Computed values

* clean NiAl(110) surface, surface Al atom (bonded to 6 Ni and 3 Al, and to F of the adsorbate; 0.1 Å above the adsorbate-free surface's top heavy atom) beside reacted CF2 (split into CF (on Al and Ni) and F (on Al)), adsorbate coverage of 1.08 per nm²: r2SCAN+rVV10 (remark: other products may be lower) smallest bonded Al–Ni distance 2.41 Å, Al-Ni bond length (max) 2.70 Å, minimum Al–Al bond length 2.76 Å, largest bonded Al–Al distance 3.00 Å, d(Al–F_ads) 1.90 Å